Calculated properties

ordered ZnS0.5Se0.5 (space group P3m1) | Stillinger-Weber (force field) | V/N 21 Å³/atom
AgBSi (space group P6_3/mmc) | BLYP (remark: doubtful: it relaxed to a cell whose proportions differ from the given one's by over 8%) | V/N 16 Å³/atom